Calculated properties

Q: What does rev-vdW-DF2 give for orthorhombic SbBN2 (Cmm2)?
A: The density of states within about 0.2 eV of the Fermi level is 0.369 states/eV per atom and the mean Fermi velocity is 4.430 10⁵ m/s.

Task: estimate the LDA result for CsCl-type TiRu (under an applied pressure of 1.5 GPa).
Answer: density of states within about 0.2 eV of the Fermi level 0.275 states/eV per atom, mean Fermi velocity 6.916 10⁵ m/s, Drude plasma energy (mean over directions) 5.242 eV and resistivity times mean free path, ρλ (mean over directions) 13.41 10⁻¹⁶ Ω m²

Task: estimate the PBE result for WCrO6 (P4/mmm).
Answer: density of states within about 0.2 eV of the Fermi level 0.445 states/eV per atom

Q: What does LDA give for TiMoS3Se (P3m1) (remark: doubtful)?
A: The density of states within about 0.2 eV of the Fermi level is 0.278 states/eV per atom.